At the optB86b-vdW level, Lu2Zr2O7 in C2/m, monoclinic (remark: doubtful: it includes the strain energy of another functional's geometry) shows a ΔHf of -3.61 eV per atom.
According to MACE-MPA-0 (machine-learned potential), Sn2GeSe3 in P3m1, trigonal ((11-20) in-plane biaxial strain of -1.6%) (remark: without LO-TO splitting) has a highest phonon wavenumber at q = 0 (without LO–TO splitting) of 168 cm^-1.
At the DFT-PBEsol level, Sc2InGaN4 in R3m, rhombohedral (remark: without LO-TO splitting) shows a highest phonon wavenumber at q = 0 (without LO–TO splitting) of 635 cm^-1.
At the DFT-r2SCAN level, Au7Sn in Fm-3m shows a ρ_calc of 17.09 g/cm³, a ⟨dNN⟩ of 2.952 angstrom, an a-axis length of 8.349 angstrom and an average nearest-neighbor distance at the 12-coordinate Au site of 2.952 angstrom.
According to DFT (LDA), TiCu2 in Fd-3m, cubic (remark: doubtful: it includes the strain energy of another functional's geometry) has a ΔHf of 0.00 eV per atom.
At the TASK level, Sc2NbZn in P4/mmm, tetragonal shows an electronic density of states near the Fermi level (within about 0.2 eV) of 0.677 states/eV per atom and an avg. Fermi velocity vF of 3.765 10⁵ m/s.
According to PET-MAD-S 1.6 (machine-learned potential), CdZn3Se2Te2 in Pm, monoclinic ((010) in-plane biaxial strain of -1.2%) has a lowest Γ-point phonon frequency excluding acoustic modes (imaginary reported as negative) of 40.34 cm^-1.
According to SevenNet-l3i5 (machine-learned potential), ZrCuAg2 in I4/mmm, tetragonal (remark: without LO-TO splitting) has a highest phonon wavenumber at q = 0 (without LO–TO splitting) of 176 cm^-1.